Computed values

According to r2SCAN+U, SrMn3O4 (space group I-42m, #121) has a magnetisation with spins free to turn of 0.05 T and a lead of the lowest order, collinear or not, over parallel spins of 101 meV per magnetic atom.
At the r2SCAN meta-GGA level, Fe3NiSb4 (space group P63/mmc, #194) shows a magnetisation with spins free to turn of 0.00 T and a lead of the lowest order, collinear or not, over parallel spins of 90 meV per magnetic atom.